Simulation summary

crystal  space group  case  functional  volume [Å³/atom]
Zr0.75Hf0.25O2  P21/c  random alloy  r2SCAN meta-GGA  11.7
monoclinic KMo2O2Cl6  C2/m, no. 12  -  r2SCAN+U+rVV10  21.8
Pb0.933Ge0.067Se  Fm-3m, no. 225  disordered solid solution  r2SCAN+rVV10  28.7
Al1.875Lu0.125O3  R-3c, no. 167  disordered solid solution  r2SCAN meta-GGA  8.8